r2SCAN run on rock-salt HfN (Fm-3m), -2.4% biaxial strain in the (001) plane, other dimensions held finished: density of states within about 0.2 eV of the Fermi energy = 0.282 states/eV per atom, Fermi-surface average of vF = 11.46 10⁵ m/s, E_strain = 33.04 meV per atom, ⟨σ∥⟩ (tension positive) = -20.44 GPa
PBE run on tetragonal GeAs₂S₂Te₂ (#119) finished: density of states within about 0.2 eV of the Fermi energy = 0.332 states/eV per atom